crystal; case; method; remark; minimum in-plane principal strain applied to the electrode to match the film (positive for tension) [%]; higher principal epitaxial strain of the electrode on the film (tensile positive) [%]
shorted metal-ferroelectric-metal structure of Pca2_1 HfO2(111) with Co(0001) as top and bottom electrodes; 6-cation-plane film, Co (hcp) strained to match, abrupt contacts, single-domain state, P vs. cubic fluorite; r²SCAN+rVV10; not checked against measurements; -4.0; -1.4
w-Al0.67Sc0.33N(0001) capacitor (Pd(001) electrodes, shorted, V = 0); 8-cation-layer monodomain film, zigzag-chain ordering of the minority cation, abrupt interfaces, face-centered cubic palladium strained to match; r²SCAN+rVV10; not checked against measurements; 2.2; 6.7
a shorted capacitor of wurtzite Ga0.67Sc0.33N (0001) between Hf(0001) electrodes; 8 cation planes thick, ordered alloy with zigzag chains of the rarer cation, hcp Hf strained to fit the film, single domain; r²SCAN+rVV10; not checked against measurements; 3.8; 3.8
shorted MIM capacitor with a monoclinic (P21/c) Hf0.5Zr0.5O2(001) dielectric and Pt(110) electrodes; 8 cation planes thick, ordered alloy, clamped to the polar phase's lattice, twofold axis a along the polar phase's long axis, fcc Pt strained to fit the film, abrupt single-domain model; r²SCAN+rVV10; not checked against measurements; -5.7; -4.0
a shorted capacitor of wurtzite ZnO (0001) between CoAl(110) electrodes; 8 cation planes thick, CsCl-type CoAl strained to fit the film, single domain; r²SCAN+rVV10; not checked against measurements; -0.8; 1.3
shorted capacitor of tetragonal (P4mm) PbZr0.5Ti0.5O3 (001) between Ru(0001) electrodes; 11 cation planes thick, ending in (Zr,Ti)O2, ordered alloy, hcp Ru strained to fit the film, abrupt single-domain model; r²SCAN+rVV10; not checked against measurements; -1.5; 2.4
shorted PbTiO3-based FeCAP (P4mm phase, (001) orientation) with Al(001) electrodes; 16 cation planes thick, TiO2 bottom and PbO top terminations, fcc Al coherently strained to the film, atomically sharp monodomain model; r²SCAN+rVV10; not checked against measurements; -2.6; -2.6